β-Si3N4(0001) surface terminated with 6.0 OH nm⁻² and 6.0 NH nm⁻², reaction MoO2Br2 → MoO2Br2(HO)* (in which the surface's Si-O bond parts, with what it took from the surface in brackets), supercell area of 1.50 nm² by rev-vdW-DF2//r2SCAN+rVV10 (remark: not checked against measurements; the slab has a lower form) => ΔE, separated reactants → adsorbed products, annealed surface -0.36 eV
amorphous ternary oxide containing indium and gallium in a mole ratio of 1 to 5, 15 O atoms (those within 4 Å of the defect) at an O vacancy holding two H (charge 0; as two H on metals; the missing O was bonded to 3 Ga; nearest metals Ga at 2.0 Å, Ga at 2.0 Å, Ga at 2.5 Å, Ga at 3.2 Å and Ga at 3.6 Å) by r2SCAN (remark: not checked against measurements; a learned potential made the glass) => average initial-state O 1s core-level binding energy shift relative to the same atoms in the defect-free structure -0.09 eV
Si3Ge (P-4m2) at a substitutional Sn doping level of 1.5×10²¹/cm³ (12.5% of Ge positions), long-range-ordered alloy, regularly spaced neutral dopants, constrained to the pristine r2SCAN cell, no SO coupling by TASK on r2SCAN geometries (remark: the same calculation in HSE06 missed its lab check) => calculated dopant-induced band-gap change ΔE_g between host-derived band edges -0.087 eV
β-ZrF4(100) with one added ZrF4 unit, ligand transfer F* + TiCl4 → Cl* + TiFCl3, which hands Cl to the added Zr atom (originally bonded to 6 F), 1.54 nm² cell by ωB97M-V//r2SCAN+rVV10 (remark: not checked against measurements) => adsorption energy E_ads prior to reaction, with negative values for exothermic adsorption -1.15 eV, reaction energy ΔE = E(separated products) − E(separated reactants) 0.05 eV, reaction energy before product desorption, relative to the separated reactants -0.96 eV, E_des of the gaseous product 1.01 eV